Calculated properties

[r2SCAN+rVV10] Cd3LaZr2 (space group P4/mmm): D(E) averaged from about 0.2 eV below to about 0.2 eV above EF = 0.920 states/eV per atom
[r²SCAN] tetragonal Al5CoGd (space group P4/mmm, No. 123): volume per atom = 17.1 Å³ per atom
[DD-RSH-CAM] Ba3In4O9 (space group R32): calculated bandgap energy = 3.91 eV
[TM] trigonal Sn3Cu7Pd2 (space group P3m1, No. 156): D(E) averaged from about 0.4 eV below to about 0.4 eV above EF = 0.267 states/eV per atom
[DFT-LDA] trigonal ordered HfS1.5Te0.5 (space group P3m1, No. 156): formation enthalpy = -1.47 eV/atom
[N12] orthorhombic Pd2Co3Fe3 (space group Fmmm, No. 69): total magnetic moment per atom = 1.68 μB/atom
[r²SCAN] monoclinic Cu3SrBaO5 (space group C2/m, No. 12), C2/m ordering, 80% unlike pairs: mass density = 5.821 g/cc, mean NN distance = 2.060 Å, length of lattice vector a = 7.889 Å, lattice constant b = 7.356 Å, lattice constant c = 9.943 Å, conventional-cell β = 101.5 °
[MS-PBEl] InAl3N3Sb (space group Cm): formation enthalpy = -0.56 eV/atom
[HSE] Al6N5P (space group R3): calculated bandgap energy = 3.81 eV
[PBEsol+DMFT] rhombohedral Al3CoW2 (space group R-3m, No. 166), biaxial ε∥ = -3%, (0001) plane: calculated bandgap energy = 0.00 eV
[r²SCAN] orthorhombic Al2PtCo3Ir2 (space group Pmmm, No. 47), biaxial ε∥ = +1%, (001) plane: D(E) averaged from about 0.2 eV below to about 0.2 eV above EF = 0.466 states/eV per atom, spin polarization P close to the Fermi level = -43.31 %, maximum site-projected spin moment = 1.968 Bohr magnetons, strain energy = 2.054 meV atom⁻¹, direction-averaged in-plane stress σip (positive for tension) = 2.484 GPa
[HSE] V2Co (space group I4/mcm): D(E) averaged from about 0.2 eV below to about 0.2 eV above EF = 0.697 states/eV per atom, Hill-averaged shear modulus GH = 51.75 GPa, E_VRH = 144.7 GPa, single-crystal elastic constant C11 = 338.1 GPa, single-crystal elastic constant C12 = 231.6 GPa, single-crystal elastic constant C13 = 142.1 GPa
[r²SCAN] monoclinic La6As2SbBi3 (space group C2/m, No. 12), biaxial ε∥ = -2%, (010) plane: volume per atom = 33.2 Å³ per atom
[DFT-LDA] cubic Bi4PbCd3Cu4 (space group P-43m, No. 215): volume per atom = 22.3 Å³ per atom
[GGA-PBEsol] PtMnO2 (space group R-3m), on the lattice of PtCoO2: total magnetic moment per atom = 0.50 μB/atom
[GGA-PBEsol] rhombohedral Ni4Fe3 (space group R3, No. 146): D(E) averaged from about 0.2 eV below to about 0.2 eV above EF = 1.014 states/eV per atom, spin polarization P close to the Fermi level = -65.75 %, maximum site-projected spin moment = 2.590 Bohr magnetons
[GGA-PBEsol] Ba2GaNbO6 (space group P4/mmm), -2.4% uniaxial strain along [100]: volume per atom = 13.0 Å³ per atom
[GGA-PBEsol] monoclinic BiInHg2Sr (space group C2/m, No. 12), biaxial ε∥ = +2%, (010) plane (remark: doubtful): strain energy = 2.771 meV atom⁻¹
[rVV10] tetragonal carbon ditelluride (space group P42/mnm, No. 136) (remark: doubtful): me* = 0.53 mₑ
[MACE-MPA-0 (machine-learned potential)] tetragonal Ga2AlHf (space group P4/mmm, No. 123): Hill-averaged shear modulus GH = 46.98 GPa, E_VRH = 123.4 GPa, single-crystal elastic constant C11 = 159.3 GPa, single-crystal elastic constant C12 = 78.15 GPa, single-crystal elastic constant C13 = 87.21 GPa, single-crystal elastic constant C33 = 170.5 GPa
[GGA-PBEsol] cubic Laves phase Ir2La: D(E) averaged from about 0.2 eV below to about 0.2 eV above EF = 0.573 states/eV per atom, Hill-averaged shear modulus GH = 73.23 GPa, E_VRH = 195.2 GPa, single-crystal elastic constant C11 = 270.0 GPa, single-crystal elastic constant C12 = 157.2 GPa, single-crystal elastic constant C44 = 87.24 GPa
[HSE] CaHgPH (space group P63mc): calculated bandgap energy = 1.38 eV
[AM05] Cd2SnSSe2 (space group P-3m1): D(E) averaged from about 0.2 eV below to about 0.2 eV above EF = 0.093 states/eV per atom
[HSE06+D3] orthorhombic SNF3 (space group Pnma, No. 62), at 2 gigapascals: mass density = 2.562 g/cc, mean NN distance = 1.482 Å, distance from nitrogen to the closest atom in its first coordination shell = 1.400 Å, longest N–X distance (X = first-shell neighbor) = 1.400 Å
[GGA-PBEsol] trigonal Zn8NbMn3 (space group P3m1, No. 156): total magnetic moment per atom = 0.65 μB/atom
[WC] La4CuO7 (space group C2/m), +1.6% uniaxial strain along [100]: calculated bandgap energy = 0.00 eV
[LDA (VWN)] GeSi5 (space group P-3m1), +2% uniaxial strain along [0001]: calculated bandgap energy = 0.21 eV
[MACE-MPA-0+D3(BJ) (machine-learned potential)] trigonal Hg2Zn2STe3 (space group P3m1, No. 156): softest optical mode frequency at q = 0 (negative if unstable) = 17.01 cm^-1
[N12-SX] orthorhombic boron nitride (space group Fmm2, No. 42), +1.5% shear, axes [100] and [010]: me* = 0.46 mₑ
[MS0] rhombohedral MoV2CrO6 (space group R3, No. 146), biaxial ε∥ = -0.8%, (0001) plane (remark: doubtful): D(E) averaged from about 0.2 eV below to about 0.2 eV above EF = 0.551 states/eV per atom, spin polarization P close to the Fermi level = 11.15 %, maximum site-projected spin moment = 2.586 Bohr magnetons
[optB88-vdW] rhombohedral NbBiSn2O6 (space group R3, No. 146): me* = 1.19 mₑ
[r²SCAN] MnFeZn2 (space group I4/mmm), at 3 GPa (remark: doubtful: two programs disagree under PBEsol): lattice constant c = 7.440 Å